Computed values

orthorhombic BaCa2Pb (Cmcm, no. 63) was studied in GGA-PBEsol, where its density of states within about 0.2 eV of the Fermi level equals 0.606 states/eV per atom, its shear modulus (Hill average) equals 11.77 GPa, its Young's modulus (Hill average) equals 29.94 GPa, its Poisson's ratio (Hill average) equals 0.272, its longitudinal speed of sound in a polycrystal equals 2.882 km/s and its transverse speed of sound in a polycrystal equals 1.613 km/s. tetragonal Cu2RhAl3 (P4/mmm, no. 123) (same cell size and shape as Ru2RhAl3) was studied in AM05, where its density of states within about 0.2 eV of the Fermi level equals 0.328 states/eV per atom. C11H20N2S3 (P1) was studied in M06-2X, where its calculated band gap equals 5.98 eV. TaAu2Pd (Pmmn) was studied in PBEsol+DMFT, where its calculated band gap equals 0.00 eV. Within GGA-PBEsol, MgHg3Se3Te (Pmm2) is found to have a reflectance at 589 nm of 46.69 %, a refractive index at 589 nm of 4.173, a refractive index at 193 nm of 1.149 and an extinction coefficient at 193 nm of 1.582. Within HSE06@PBE, a two-dimensional structure of arsenic selenide (strained -1.2% along both in-plane axes) is found to have a calculated band gap of 1.20 eV. tetragonal La2RhIn4Pb2 (I4/mmm, no. 139) (same cell size and shape as La2RhIn4Ge2) was studied in r²SCAN, where its bulk modulus equals 103 GPa. orthorhombic PbGe2Si5 (Pmm2, no. 25) (P = 4 GPa) was studied in TASK (remark: doubtful: so small a gap may close between the k-points), where its median energy of the optical transitions equals 4.338 eV.